Simulation summary

## orthorhombic PbCrSe2 (No. 63)
r2SCAN meta-GGA results
maximum local moment m_max: 3.32 μB
magnetization: 0.00 T
energetic preference for ferromagnetism over the lowest-lying alternative ordering: -176 meV per magnetic atom

## Rb2BiH (Pnma)
r2SCAN meta-GGA results
heat of formation: -0.35 eV atom⁻¹

## YNiGa2 (Cmcm)
r2SCAN, for the best-conducting or the mean polarisation results
lowest plasmon energy for the electric field along the most conductive direction or averaged over directions: 13.94 eV

## monoclinic AcAsTe (No. 11)
r2SCAN+D4 results
⁷⁵As NQR frequency: 132.4 MHz

## hexagonal YbCuSb (No. 194)
r2SCAN meta-GGA results
ρ(300 K): 24.9 μΩ·cm

## cubic BaPdGe (No. 198)
r2SCAN+rVV10 results
heat of formation: -0.82 eV atom⁻¹

## tetragonal Cs2AgPdCl5 (No. 123)
r2SCAN meta-GGA results
average electron effective mass: 0.53 mₑ

## tetragonal lithium tetrathioantimonate (No. 121), temperature: 300, doping: 19
a constant relaxation time in r2SCAN results
thermopower at n = 10¹⁹ cm⁻³ and T = 300 K within the constant scattering time approximation: -383 uV/K
p-type Seebeck coefficient S (10¹⁹ cm⁻³, 300 K, CRTA): 561 uV/K